Crystal	Symmetry	Case	Method	Result
CoNb3S6	P6322	-	r²SCAN	E$_f$ -1.20 eV/atom
GaZrRh$_2$	Fm$\bar{3}$m	-	GGA-PBE	crystallographic density D$_x$ 9.58 g/cm3; energy above the convex hull of competing phases -62 meV per atom; energy of cohesion 5.90 eV/atom; electronic DOS g(E$_F$) 0.99 per eV per atom
BeLi$_4$As$_2$	R3m	-	HSE	calculated E$_{gap}$ 1.62 eV
Rb2MgBeF6	Fm-3m	-	r2SCAN0	magnetic moment 0.00 Bohr magnetons per atom
AlCaRbF$_6$	F$\bar{4}$3m	-	r2SCAN0	calculated direct gap E$_g$^dir 10.86 eV; crystallographic density D$_x$ 3.30 g/cm3; energy above the convex hull of competing phases 33 meV per atom
Fe$_2$LaCaO$_6$	Pmn2$_1$	-	r²SCAN	magnetic moment 0.39 Bohr magnetons per atom
LiBC	P63/mmc	-	rev-vdW-DF2	magnetic moment 0.00 Bohr magnetons per atom
ReCaNaC$_2$	Pnma	-	r²SCAN	maximum local magnetic moment 0.14 μB; saturation magnetisation μ_0M_s 0.00 T; absolute value of the spin polarization at E$_F$ 95 %
SnCd$_3$As$_2$Te$_2$	Pmc2$_1$	-	r2SCAN+rVV10	E$_f$ -0.29 eV/atom
SnTl$_4$Se$_3$S	Cc	-	r2SCAN+rVV10	magnetic moment 0.00 Bohr magnetons per atom
cotunnite-type SrH$_2$	-	-	AFQMC on cohesion (against r2SCAN)	ΔE$_{coh}$ (AFQMC − DFT) -0.07 eV/atom
ThNBr	P6$_3$/mmc	no spin	r2SCAN+rVV10	E$_f$ -1.88 eV/atom